Simulation summary

[DFT-HSE06] ZrP2S6 [P42/m]: calculated Eg = 2.50 eV
[our DFT code (PBEsol)] Si supercell with 1 Si removed and 2 Al and 1 As inserted (q = +2, structure 344653): energy relative to the initial configuration = 0.16 eV
[VASP (PBEsol)] P-doped CuInSe2 (10^18 cm⁻³) grown at 600 °C with an anion share of 1 and a Cu share of 0.8 (remark: in holes, at the solubility limit): log₁₀(doping limit/cm⁻³) = 20.88
[DFT (LDA)] Zn2B3O6 [I-43m]: net spin moment = 0.00 μ_B/atom
[r2SCAN+U] CdI2-type MnO2: formation energy from the elements = -1.78 eV atom⁻¹ [expt.: MnO2 (phase not stated): formation enthalpy = -519.7 kJ/mol (298 K)]
[DFT-r2SCAN] Ba2YAsO6 [Fm-3m]: calculated minimum vertical gap between the valence and conduction bands = 4.24 eV
[DFT-r2SCAN] ScLiO2 [I41/amd]: net spin moment = 0.00 μ_B/atom
[DFT-r2SCAN] Pt2PrB [P6222] (remark: 4f levels left out): calculated Eg = 0.00 eV